Task: estimate the TPSS result for B11 TiAu (remark: doubtful: it includes the strain energy of another functional's geometry).
Answer: formation energy from the elements -0.44 eV atom⁻¹